First-principles data

B2GP-PLYP-D3(BJ)//ωB97X-D3(BJ) predicts that neutral loss of NH₂ on electron ionization of gaseous SiH₂(NH₂) (products: SiH₂⁺ + NH₂ + 2 e⁻) (remark: not checked against measurements) has a thermochemical threshold energy at 0 K of 12.39 eV.
CCSD(T)//ωB97X-D3(BJ) predicts that the dipolar dissociation (DD) channel e⁻ + SiHF₂I → I⁻ + [SiHF₂]⁺ + e⁻ (gas phase) (remark: not checked against measurements) has a thermochemical threshold energy at 0 K of 8.73 eV.